At the r²SCAN level, MoN2 (P63/mmc) (at 300 K) shows a lattice thermal conductivity of 130 W/m-K, an isotopically pure κ_ph of 180 W/m-K, a lattice thermal conductivity κ_L for 100 nm grains of 44 W/m-K, a thermal diffusivity of the lattice of 50 mm²/s, a C_V of 2.61 MJ/(m³ K) and a heat-capacity-weighted anharmonic phonon linewidth as a percentage of frequency of 0.22.